Calculated properties

Hg$_{2}$CdO$_{2}$(SO$_{4}$) (P$\bar{1}$) by G0W0 from r2SCAN (with r2SCAN's spin-orbit coupling added) => calculated E$_{g}$^dir (G0W0+SOC) 3.80 eV, calculated difference between the direct and fundamental band gaps (G0W0+SOC) 0.25 eV
ordered Sr$_{0.5}$Ca$_{0.5}$Al$_{2}$Se$_{4}$ (P422) by DFT-r2SCAN => total magnetic moment per atom 0.0 μB/atom
GdCo$_{2}$B$_{2}$C (I4/mmm) by DFT-r2SCAN => modulus of elasticity in shear 85.5 GPa, Young's modulus 222 GPa
mercury tantalum sulfide HgTaS$_{2}$ (P6$_{3}$/mmc) by DFT-r2SCAN => cell volume per atom 23 Å3/atom
gallium tin sulfide Ga$_{2}$SnS$_{5}$ (Imm2) by DFT-r2SCAN => total magnetic moment per atom 0.0 μB/atom
Ag$_{2}$ZnTeI$_{2}$ (Pmn2$_{1}$) by DD-RSH-CAM with spin-orbit coupling => calculated smallest vertical gap relative to the band gap E$_{g}$, both from DD-RSH-CAM 0.00 eV
sodium copper niobium sulfide NaCu$_{2}$NbS$_{4}$ (P$\bar{4}$2m) by DFT-HSE06 => calculated energy gap 2.7 eV
lanthanum lutetium osmium bromide La$_{2}$Lu$_{2}$OsBr$_{4}$ (C2/c), temperature: 300 by Boltzmann equation in PET-OMat, on a structure that the potential relaxed and DFT didn't => fractional contribution of the wave-like channel to κ$_{ph}$ at T = 300 K from the BTE using a machine-learning potential (MLP) 30 %, Γ$_{4ph}$/Γ$_{total}$ of heat-carrying modes (300 K, BTE, ML potential) 14 %, Λ$_{50}$ at 300 K (phonon BTE, MLIP) 6.7 nm